Simulation summary

r²SCAN+rVV10 gives the C$_{4}$H$_{8}$CuN$_{4}$O$_{8}$(110) surface in C2/c (top layer 2 H, then O, from the bulk band edges) an electron affinity of 4.39 eV.
DFT-HSE06 predicts that the Tl$_{4}$S$_{3}$(010) surface in P2$_{1}$/c (top layer a half layer of Tl, then S, from the bulk band edges) has an electron affinity of 3.38 eV.
DFT-HSE06 gives the (011) surface of Fe(TeO3)F in P21/c (ending in F over F and TeO, from the bulk band edges) an electron affinity of 5.13 eV.
DFT-HSE06 gives the (100) surface of FeSi2 in Cmce (ending in Fe over 4 Si, from the bulk band edges) an electron affinity of 3.09 eV.
r²SCAN+U predicts that the CoTiWO$_{6}$(0001) surface in P$\bar{3}$1c (top layer a half layer of Co, then 3 O, from the bulk band edges) has an electron affinity of 4.08 eV.
DFT-HSE06 predicts that the (010) surface of Cs2Zn(N3)4 in Pca21 (ending in Cs (out of Cs2N2) over half a plane of N, half a plane of N, half a plane of N, CsN2 (out of Cs2N2) and N, from the bulk band edges) has an electron affinity of -0.09 eV.
DFT-r2SCAN gives the (10-10) surface of Mg3Ta6O11 in P-3m1 (ending in half a plane of O over MgO, from the bulk band edges) an electron affinity of 3.22 eV.
DFT-HSE06 gives the (100) surface of Ba2OTe in P4/nmm (ending in Ba2OTe over Ba2OTe, from the bulk band edges) an electron affinity of 1.61 eV.
DFT-HSE06 predicts that the (10$\bar{1}$) surface of HfTiO$_{4}$ (hafnium titanate) in P2/c (top layer O, then HfTiO$_{2}$, from the bulk band edges) has an electron affinity of 2.64 eV.
DFT-HSE06 gives the Cs$_{3}$SbO$_{3}$(100) surface in P2$_{1}$3 (top layer 2 Cs, then O, from the bulk band edges) an electron affinity of -0.52 eV.
DFT-r2SCAN gives the (10-10) surface of CaRu2O6 in P-31m (ending in 2 O over Ru, from the bulk band edges) an electron affinity of 5.82 eV.
DFT-HSE06 predicts that the β-lanthanum scandium borate(10$\bar{1}$1) surface in R32 (top layer O, then O and Sc, from the bulk band edges) has an electron affinity of 1.40 eV.
DFT-HSE06 gives the (010) surface of BaCu(PO4)F in P212121 (ending in half a plane of O over half a plane of O, Cu, O, P, F, BaO, BaO, F, P, O, Cu, 2 O, 2 O and Cu, from the bulk band edges) an electron affinity of 4.03 eV.
DFT-HSE06 gives the CdI2-type titanium(II) chloride(11$\bar{2}$2) surface in P$\bar{3}$m1 (top layer a half layer of Cl, then Ti, 2 Cl and Ti, from the bulk band edges) an electron affinity of 2.55 eV.
DFT-HSE06 gives the Ba$_{2}$HgS$_{3}$(101) surface in Pnma (top layer Hg, then 2 S, from the bulk band edges) an electron affinity of 3.46 eV.
DFT-HSE06 predicts that the Li$_{5}$La$_{5}$Si$_{4}$N$_{12}$(101) surface in P$\bar{4}$b2 (top layer Li, then La, N, LiSi (out of LiLaSiN$_{2}$) and N, from the bulk band edges) has an electron affinity of 0.64 eV.
DFT-HSE06 predicts that the (101) surface of Mg2HgCdSe4 in I-42m (ending in half a plane of Se over Mg, Se and Cd, from the bulk band edges) has an electron affinity of 4.54 eV.
r²SCAN+rVV10 predicts that the Rb$_{2}$Se$_{5}$(001) surface in P2$_{1}$2$_{1}$2$_{1}$ (top layer Rb, then Se, from the bulk band edges) has an electron affinity of 2.69 eV.
DFT-HSE06 predicts that the BiAlO$_{4}$(010) surface in Cmmm (top layer O, then BiAlO$_{2}$, from the bulk band edges) has an electron affinity of 7.51 eV.
DFT-HSE06 predicts that the MgCdGe$_{2}$As$_{4}$(110) surface in I$\bar{4}$ (top layer As, then MgGe, from the bulk band edges) has an electron affinity of 4.12 eV.
DFT-HSE06 predicts that the TlAgS(001) surface in Pnma (top layer Ag, then S, from the bulk band edges) has an electron affinity of 3.12 eV.
r²SCAN+rVV10 predicts that the AgInSeS(110) surface in I2$_{1}$2$_{1}$2$_{1}$ (top layer AgInSe$_{2}$, then S, from the bulk band edges) has an electron affinity of 5.13 eV.
DFT-r2SCAN predicts that the alpha-LiErO$_{2}$(101) surface (top layer Li, then O, from the bulk band edges) (remark: 4f levels left out) has an electron affinity of 0.86 eV.
r²SCAN+U predicts that the MnCrGeO$_{6}$(101) surface in P4$_{2}$nm (top layer O, then Ge, O, O and Mn, from the bulk band edges) has an electron affinity of 6.95 eV.
r²SCAN+rVV10 predicts that the K$_{2}$NdP$_{2}$S$_{7}$(10$\bar{2}$) surface in P2$_{1}$/c (top layer K, then S, from the bulk band edges) (remark: 4f levels left out) has an electron affinity of 2.67 eV.
r²SCAN+rVV10 predicts that the Ca$_{5}$Se$_{4}$S(105) surface in Immm (top layer Ca$_{5}$Se$_{4}$S, then Ca$_{5}$Se$_{4}$S, from the bulk band edges) has an electron affinity of 2.48 eV.
DFT-r2SCAN predicts that the SrCaMo$_{2}$O$_{8}$(101) surface in I$\bar{4}$m2 (top layer O, then MoO and 2 O, from the bulk band edges) has an electron affinity of 5.09 eV.
r²SCAN+U gives the (001) surface of Sr$_{2}$Mn(PO$_{4}$)(P$_{2}$O$_{7}$) in P2$_{1}$/c (top layer a half layer of O, then a half layer of O and P, from the bulk band edges) an electron affinity of 6.32 eV.
DFT-r2SCAN predicts that the Ti$_{2}$Ru$_{3}$As$_{2}$(10$\bar{1}$1) surface in R3m (top layer As, then Ru, Ti, Ru, As and Ru, from the bulk band edges) has an electron affinity of 3.72 eV.
DFT-HSE06 gives the Ba$_{4}$InIrO$_{8}$(111) surface in Cmmm (top layer O, then 2 Ba, from the bulk band edges) an electron affinity of 1.88 eV.
DFT-HSE06 predicts that the BaCu$_{2}$SnSeS$_{3}$(110) surface in P1 (top layer S, then S and Cu, from the bulk band edges) has an electron affinity of 3.95 eV.
DFT-r2SCAN predicts that the CuInSiS$_{4}$(110) surface in I$\bar{4}$ (top layer S, then CuIn, from the bulk band edges) has an electron affinity of 4.55 eV.